DFT results

| Compound | Symmetry | Case | Method | Remark | Result |
|---|---|---|---|---|---|
| HfTi4N4 | I4/m | (001) surface | RPBE | on (001), next to Hf and Ti | RPBE activation energy for N2* dissociation 0.64 eV; RPBE energy of N2 fragments coadsorbed on neighboring sites -0.79 eV |
| N2Ti5 | C2/c | (21-1) surface | r2SCAN+rVV10 | - | surface energy σ 2.64 J/m^2 |
| YCo(CN)6 | P63/mmc | - | r2SCAN meta-GGA | - | ΔHf -0.14 eV per atom |
| Ir2TiV | Cmcm | (221) surface | r2SCAN meta-GGA | - | surface energy σ 2.44 J/m^2 |
| Tl24SrHg7Br40 | I-4m2 | (101) surface | r2SCAN meta-GGA | - | surface energy σ 0.11 J/m^2 |
| Ag16O48RuTa15 | R-3 | - | r2SCAN meta-GGA | - | mass density 9.14 g/cm³; decomposition energy (negative if stable) 7 meV/atom; E_coh per atom 5.98 eV per atom; N(EF) 0.00 per eV per atom |
| B26N27Pt | P1 | - | r2SCAN+rVV10 | - | shear modulus G 91 GPa; elastic modulus (E) 222 GPa |
| As2CuGa3Te2 | P-4m2 | point defect Al_{i} | the study of a defect (r2SCAN+rVV10, against HSE06's band edges) | - | energy of formation of the defect with the Fermi energy at the gap centre, in the growth limit that favours it 3.02 eV; ΔEf of the interstitial (EF at mid-gap, μ of the pure element) 2.29 eV |